[rVV10] Pt3STe4Se [R3, No. 146]: volume = 24 Å³/atom